First-principles data

## ZnSe in F-43m, slip by 1/2[1-10] on the (111) plane, shuffle set, 3% compressive strain normal to the slip plane, including work against the constant normal stress
LDA on r2SCAN geometries results
remark: not checked against measurements
unstable stacking-fault energy, also relaxed sideways: 692 mJ/m²

## GaAs in F-43m, slip by 1/2[1-10] on the (110) plane
LDA on r2SCAN geometries results
remark: not checked against measurements
γus (normal relaxation only): 1497 mJ/m²